Simulation summary

r2SCAN+U run on Pb2Ti3O8 (space group C2/m) finished: mass density = 6.28 g/cm3, energy above the convex hull of competing phases = 22 meV atom⁻¹
r2SCAN+rVV10 run on tetragonal AgCuZnGeSe4 (space group I-4) finished: E_form = -0.4 eV per atom
r²SCAN run on Sc3SnN (space group Pm-3m) finished: magnetic moment = 0.0 μB per atom
r²SCAN run on orthorhombic Ho2Pd2Pb (space group Cmmm) (remark: 4f moments left out) finished: magnetic moment = 0.0 μB per atom